Computed values

bare β-Mo2N(001), reaction MoO2Cl2 → MoO2Cl* + Cl*, 1.44 nm² slab cell, gas phase at 10 Pa by transition-state theory on rev-vdW-DF2//r²SCAN+rVV10 (remark: this method missed its lab check on sticking probabilities; its electronic state is in doubt; r2SCAN+rVV10's magnetism here may be an artefact; the slab has a lower form) → Arrhenius activation energy of the reaction from the adsorbed state (250 °C) 0.39 eV, log10 of the rate constant of the reaction from the adsorbed state in s⁻¹ (250 °C) 9.3, log10 of the reverse rate constant in s⁻¹ (250 °C) 11.9, log10 of the forward rate per site in s⁻¹, ignoring the reverse reaction (250 °C) 4.2
amorphous MoO<sub>3</sub> with an OH density of 4.1 nm⁻², as a model of native Mo oxide, bis(ethylcyclopentadienyl)ruthenium adsorbed on a full inhibitor layer of acetic acid (bound by AcOH + OH* → C2H3O2* + H2O; 4.1 per nm²), A = 1.46 nm² per cell by optB88-vdW//r²SCAN+rVV10 (remark: not checked against measurements; a structure isn't fully relaxed; its electronic state is in doubt; one patch of a glass that a learned potential made; the reference layer relaxed to a lower form) → molecular adsorption energy (negative if bound) -0.95 eV
θ-TaN(0001) with a complete NH layer occupying the sites of the next N layer, tetrakis(dimethylamido)hafnium adsorbed, 0.89 nm² slab cell, gas phase at 10 Pa by transition-state theory on optB88-vdW//r²SCAN+rVV10 (remark: not checked against measurements; a structure isn't fully relaxed; its electronic state is in doubt) → log10 of the equilibrium fractional coverage by the intact molecule, ignoring reactions (250 °C) -5.6
clean Cu(111), reaction Ru(tmm)(CO)3 → Ru(tmm)(CO)2* + CO* (Ru(tmm)(CO)3 = tricarbonyl(trimethylenemethane)ruthenium) at a full inhibitor layer of butanethiol (bound by BuSH → C4H9S* + ½ H2; 6.1 per nm²), less one molecule per cell,, 1.48 nm² slab cell, gas phase at 10 Pa by transition-state theory on rev-vdW-DF2//r²SCAN+rVV10 (remark: not checked against measurements; from a constrained structure, not a true saddle; the inhibitors move aside, over an unknown barrier; with estimated vibrations) → log10 of the rate constant of the reaction from the adsorbed state in s⁻¹ (250 °C) -16.5